Within r²SCAN, a Mo substitutional on Si in 4H-SiC (4H phase, k-type Si position, uncharged defect, 2 unpaired e⁻) is found to have an on-site force constant of Mo along the softest direction of 17.8 eV/Å², an intermediate principal on-site spring constant k_mid of molybdenum of 24.8 eV/Å² and a Mo self-force constant along the stiffest principal axis of 24.8 eV/Å².